Computed values

compound	space group	method	result
NbCoGe	F-43m	r²SCAN	mean on site force constant (Nb) 254 N/m; mean on site force constant (Co) 230 N/m; mean on site force constant (Ge) 189 N/m
Pb6SeS5	C2/m	r2SCAN+rVV10	mean on site force constant (Pb) 51 N/m; mean on site force constant (Se) 66 N/m; mean on site force constant (S) 54 N/m
SrZrSi2O7	C2	r²SCAN	mean on site force constant (Sr) 150 N/m; mean on site force constant (Zr) 378 N/m; mean on site force constant (Si) 712 N/m; mean on site force constant (O) 300 N/m
BaLaAgO3	P21/m	r²SCAN	mean on site force constant (Ag) 143 N/m; mean on site force constant (Ba) 103 N/m; mean on site force constant (La) 178 N/m; mean on site force constant (O) 117 N/m